First-principles data

ωB97M-V/SMD//B3LYP-D4 gives hydrolytic cleavage of the silicon–oxygen bond of the SiO2 model compound SiF3-OSi(OH)3 by H2O in an aqueous medium (6 additional explicit water molecules, pure water, associative pathway, not the lowest one found) (remark: this method missed its lab check; rough, as a constrained structure stands in for a saddle) a maximum Gibbs energy rise from the reactants or any minimum to a later transition state at 25 °C of 31.7 kJ mol⁻¹. LC-ωPBE-D3(BJ)/SMD//B3LYP-D4 predicts that the aqueous cleavage of the Sn-O bond of Sn(OH)3-OSn(OH)3 (a cluster model of SnO2) by F⁻ (3 further explicit waters, etchant at 1 mol/L, a path on which the metal first binds the new group) (remark: this method missed its lab check; the metal has fewer neighbors than in many solids, so may react far more easily than its film; the metal may hold too few waters; ωB97M-V's barriers on metals are below measured ones; forms with a further bridge, which can be much lower, were left out) has a maximum Gibbs energy rise from the reactants or any minimum to a later transition state at 25 °C of 47.4 kJ mol⁻¹ and a log10 of the Eyring rate constant per bond (s⁻¹) at 25 °C and 1 M etchant of 4.5. LC-ωPBE-D3(BJ)/SMD//B3LYP-D4 gives the wet-etch step in which aqueous F⁻ breaks the Si-O bond of the SiO2 cluster model Si(OSiH3)F2-OSiH3 (4 additional explicit H₂O, etchant at 1 mol L⁻¹, alternative pathway (associative) rather than the lowest found) (remark: this method missed its lab check) a maximum Gibbs energy rise from the reactants or any minimum to a later transition state at 25 °C of 46.3 kJ mol⁻¹. PBE0-D3(BJ)/SMD//B3LYP-D4 predicts that aqueous HF attack breaking the Si-O bond of Si(CF3)(OH)2-OSiH3 (cluster model of a low-k dielectric film or a silane monolayer) (3 additional explicit H₂O, etchant at 1 mol L⁻¹, alternative pathway (associative) rather than the lowest found) (remark: this method missed its lab check) has a maximum Gibbs energy rise from the reactants or any minimum to a later transition state at 25 °C of 36.9 kJ mol⁻¹. ωB97M-V/SMD//B3LYP-D4 gives Al–As bond scission in Al(OH)2(H2O)-AsH2, a molecular model of AlAs, via acidic hydrolysis with H3O⁺ in water (hydrolysis in 1 M etchant with 3 extra explicit solvent waters) (remark: this method missed its lab check; the metal has fewer neighbors than in many solids, so may react far more easily than its film; the metal may hold too few waters; ωB97M-V's barriers on metals are below measured ones) a maximum Gibbs energy rise from the reactants or any minimum to a later transition state at 25 °C of 42.5 kJ mol⁻¹ and a log10 of the Eyring rate constant per bond (s⁻¹) at 25 °C and 1 M etchant of 5.4. ωB97M-V/SMD//B3LYP-D4 gives the aqueous cleavage of the Si-Ge bond of Si(GeH3)(OH)F-GeH3 (a cluster model of SiGe) by water (3 further explicit waters, in pure water, associative path) (remark: this method missed its lab check; ωB97M-V's barriers for Ge and SiGe are far above those from measured etch rates) a maximum Gibbs energy rise from the reactants or any minimum to a later transition state at 25 °C of 69.5 kJ mol⁻¹ and a log10 of the Eyring rate constant per bond (s⁻¹) in pure water at 25 °C of 0.6. ωB97M-V/C-PCM//B3LYP-D4 predicts that the aqueous cleavage of the Ti-N bond of Ti(OOH)(OH)2-NHTi(OH)3 (a cluster model of titanium nitride in peroxide) by acid hydrolysis with H3O⁺ (hydrolysis in 1 M etchant with 3 extra explicit solvent waters) (remark: this method missed its lab check; the metal has fewer neighbors than in many solids, so may react far more easily than its film; the metal may hold too few waters; ωB97M-V's barriers on metals are below measured ones; forms with a further bridge, which can be much lower, were left out) has a maximum Gibbs energy rise from the reactants or any minimum to a later transition state at 25 °C of 15.9 kJ mol⁻¹ and a log10 of the Eyring rate constant per bond (s⁻¹) at 25 °C and 1 M etchant of 10.0. r²SCAN-D4/SMD//B3LYP-D4 predicts that the aqueous cleavage of the Si-N bond of the silicon oxynitride cluster model Si(OSiH3)2(NH2)-NHSiH3 by HF with H3PO4 (3 additional explicit water molecules, 1 M preassociated etchant, alternative associative pathway, not the lowest path found) (remark: this method missed its lab check; a structure keeps a stray imaginary mode; ωB97M-V's Si-N barriers are far below those from measured etch rates) has a maximum Gibbs energy rise from the reactants or any minimum to a later transition state at 25 °C of 70.5 kJ mol⁻¹. ωB97M-V/C-PCM//B3LYP-D4 gives the NH3-promoted aqueous-phase hydrolysis of the Si-Ge linkage in the SiH(GeH3)2-GeH3 cluster representing SiGe (3 additional explicit H₂O, etchant at 1 mol L⁻¹, alternative pathway (associative) rather than the lowest found) (remark: this method missed its lab check; rough, as a constrained structure stands in for a saddle; a structure keeps a stray imaginary mode; ωB97M-V's barriers for Ge and SiGe are far above those from measured etch rates) a maximum Gibbs energy rise from the reactants or any minimum to a later transition state at 25 °C of 97.5 kJ mol⁻¹. ωB97M-V/SMD//B3LYP-D4 gives HF-induced splitting of Ti(OH)F2-OTi(OH)3 (TiO2 model cluster) at its Ti–O bond with H3O⁺ as co-reactant under aqueous conditions (with 3 extra waters treated explicitly, 1 mol L⁻¹ preassembled etchant, metal first coordinates the incoming group) (remark: this method missed its lab check; the metal has fewer neighbors than in many solids, so may react far more easily than its film; the metal may hold too few waters; ωB97M-V's barriers on metals are below measured ones; forms with a further bridge, which can be much lower, were left out) a maximum Gibbs energy rise from the reactants or any minimum to a later transition state at 25 °C of 57.1 kJ mol⁻¹ and a common logarithm of the transition-state theory (TST) rate per bond per second with 1 molar pre-associated etchant at 25 °C of 2.8. ωB97M-V/SMD//B3LYP-D4 gives the aqueous cleavage of the Si-N bond of Si(OSi(OH)3)(OH)2-NHSiH3 (a cluster model of nitride with silica on it) by HF with HCl (explicit solvation by 3 extra waters, 1 molar etchant in preassociated form, associative channel) (remark: this method missed its lab check; ωB97M-V's Si-N barriers are far below those from measured etch rates) a maximum Gibbs energy rise from the reactants or any minimum to a later transition state at 25 °C of 20.9 kJ mol⁻¹ and a common logarithm of the transition-state theory (TST) rate per bond per second with 1 molar pre-associated etchant at 25 °C of 9.1. LC-ωPBE-D3(BJ)/SMD//B3LYP-D4 predicts that the aqueous oxidation of the Ge-H bond of Ge(SiH3)3-H (a cluster model of SiGe) by H2O2 with HF (3 further explicit waters, etchant at 1 mol/L, its parts already together, one-step oxidation) (remark: this method missed its lab check; B3LYP-D4 and ωB97M-V disagree, so the saddle may be misplaced; ωB97M-V's barriers for Ge and SiGe are far above those from measured etch rates) has a maximum Gibbs energy rise from the reactants or any minimum to a later transition state at 25 °C of 165.0 kJ mol⁻¹ and a common logarithm of the transition-state theory (TST) rate per bond per second with 1 molar pre-associated etchant at 25 °C of -16.1. LC-ωPBE-D3(BJ)/SMD//B3LYP-D4 predicts that the wet-etch reaction in which aqueous OH⁻ breaks the Ge-Ge bond of germanium modeled as a Ge(GeH3)(OH)2-GeH3 cluster (extra explicit waters: 6, etchant: 1 M, mechanism: associative) (remark: this method missed its lab check; ωB97M-V's barriers for Ge and SiGe are far above those from measured etch rates) has a maximum Gibbs energy rise from the reactants or any minimum to a later transition state at 25 °C of 74.3 kJ mol⁻¹ and a log10 of the Eyring rate constant per bond (s⁻¹) at 25 °C and 1 M etchant of -0.2. ωB97M-V/SMD//B3LYP-D4 predicts that the wet-etch step in which aqueous F⁻ breaks the Hf-O bond of the HfO2 cluster model Hf(OH)3-OHf(OH)3 (2 additional explicit water molecules, 1 M etchant, pathway in which the metal first binds the incoming group) (remark: this method missed its lab check; the metal has fewer neighbors than in many solids, so may react far more easily than its film; the metal may hold too few waters; ωB97M-V's barriers on metals are below measured ones; forms with a further bridge, which can be much lower, were left out) has a maximum Gibbs energy rise from the reactants or any minimum to a later transition state at 25 °C of 56.3 kJ mol⁻¹ and a log10 of the Eyring rate constant per bond (s⁻¹) at 25 °C and 1 M etchant of 2.9. ωB97M-V/C-PCM//B3LYP-D4 predicts that the aqueous cleavage of the Si-N bond of Si(NH2)3-NH2 (a cluster model of silicon nitride) by H3PO4 (no further explicit waters, etchant at 1 mol/L, associative path) (remark: this method missed its lab check; ωB97M-V's Si-N barriers are far below those from measured etch rates) has a maximum Gibbs energy rise from the reactants or any minimum to a later transition state at 25 °C of 26.2 kJ mol⁻¹ and a log10 of the Eyring rate constant per bond (s⁻¹) at 25 °C and 1 M etchant of 8.2. r²SCAN-D4/SMD//B3LYP-D4 predicts that aqueous Si–N bond breaking in Si(NH2)2F–N(SiH3)2 (model cluster for silicon nitride) by the HO2⁻ ion without breaking its O–O bond (extra explicit waters: 3, etchant: 1 M, mechanism: associative) (remark: this method missed its lab check; probably overstates the barrier, as another protonated group would leave first; ωB97M-V's Si-N barriers are far below those from measured etch rates) has a maximum Gibbs energy rise from the reactants or any minimum to a later transition state at 25 °C of 73.0 kJ mol⁻¹ and a log10 of the Eyring rate constant per bond (s⁻¹) at 25 °C and 1 M etchant of 0.0. LC-ωPBE-D3(BJ)/SMD//B3LYP-D4 predicts that the reaction of SiF3-PH2 (a cluster model of phosphorus-doped silicon) with water in aqueous solution that cleaves the Si-P bond (associative reaction in pure water with 3 more waters included explicitly) (remark: this method missed its lab check) has a maximum Gibbs energy rise from the reactants or any minimum to a later transition state at 25 °C of 31.7 kJ mol⁻¹ and a log10 of the Eyring rate constant per bond (s⁻¹) in pure water at 25 °C of 7.2. PBE0-D3(BJ)/SMD//B3LYP-D4 predicts that Si–Si bond oxidation in Si(OH)3-SiH2F (Si cluster model) by aqueous HO2⁻ (explicit solvation by 3 extra waters, 1 molar etchant, oxidation in more than one elementary step) (remark: this method missed its lab check) has a maximum Gibbs energy rise from the reactants or any minimum to a later transition state at 25 °C of 27.1 kJ mol⁻¹ and a log10 of the Eyring rate constant per bond (s⁻¹) at 25 °C and 1 M etchant of 8.0. r²SCAN-D4/SMD//B3LYP-D4 predicts that HCl-mediated Al–O bond scission in the Al2O3 model cluster AlCl2(H2O)-OAl(OH)2(H2O) in water (with 3 extra waters treated explicitly, 1 mol L⁻¹ preassembled etchant, metal first coordinates the incoming group) (remark: this method missed its lab check; the metal has fewer neighbors than in many solids, so may react far more easily than its film; the metal may hold too few waters; ωB97M-V's barriers on metals are below measured ones; forms with a further bridge, which can be much lower, were left out) has a maximum Gibbs energy rise from the reactants or any minimum to a later transition state at 25 °C of 67.1 kJ mol⁻¹ and a common logarithm of the transition-state theory (TST) rate per bond per second with 1 molar pre-associated etchant at 25 °C of 1.0. LC-ωPBE-D3(BJ)/SMD//B3LYP-D4 predicts that the Si-Si bond oxidation of SiH(OSiH3)(SiH3)-SiH3 (cluster model of silicon's native oxide) by H2O2 with HCl in aqueous solution (explicit solvation +3 H2O, 1 M etchant, components pre-bound, alternative to the lowest path located, stepwise oxidation) (remark: this method missed its lab check) has a maximum Gibbs energy rise from the reactants or any minimum to a later transition state at 25 °C of 147.8 kJ mol⁻¹. PBE0-D3(BJ)/SMD//B3LYP-D4 gives hydrolytic cleavage of the silicon–oxygen bond of the SiO2 model compound Si(OH)F2-OSiH3 by H2O in an aqueous medium (associative reaction in pure water with 6 more waters included explicitly) (remark: this method missed its lab check) a maximum Gibbs energy rise from the reactants or any minimum to a later transition state at 25 °C of 31.6 kJ mol⁻¹ and a log10 of the Eyring rate constant per bond (s⁻¹) in pure water at 25 °C of 7.3. PBE0-D3(BJ)/SMD//B3LYP-D4 predicts that the Si-Si bond-breaking attack of OH⁻(aq) on the Si(SiH3)F2-SiH3 cluster model of silicon (2 additional explicit H₂O, etchant at 1 mol L⁻¹, alternative pathway (associative) rather than the lowest found) (remark: this method missed its lab check; rough, as a constrained structure stands in for a saddle) has a maximum Gibbs energy rise from the reactants or any minimum to a later transition state at 25 °C of 41.9 kJ mol⁻¹. r²SCAN-D4/SMD//B3LYP-D4 gives hydrolytic cleavage of the zirconium–oxygen bond of the ZrO2 model compound Zr(OH)3-OZr(OH)3 by H2O in an aqueous medium (pure-water hydrolysis, 4 explicit water molecules added) (remark: this method missed its lab check; the metal has fewer neighbors than in many solids, so may react far more easily than its film; the metal may hold too few waters; ωB97M-V's barriers on metals are below measured ones; forms with a further bridge, which can be much lower, were left out) a maximum Gibbs energy rise from the reactants or any minimum to a later transition state at 25 °C of 45.4 kJ mol⁻¹ and a log10 of the Eyring rate constant per bond (s⁻¹) in pure water at 25 °C of 4.8. ωB97M-V/SMD//B3LYP-D4 gives the aqueous cleavage of the Si-H bond of Si(OH)3-H by OH⁻ with N(CH3)4⁺ (3 further explicit waters, etchant at 1 mol/L, its parts already together, associative path) (remark: this method missed its lab check; B3LYP-D4 and ωB97M-V disagree, so the saddle may be misplaced) a maximum Gibbs energy rise from the reactants or any minimum to a later transition state at 25 °C of 51.3 kJ mol⁻¹ and a common logarithm of the transition-state theory (TST) rate per bond per second with 1 molar pre-associated etchant at 25 °C of 3.8.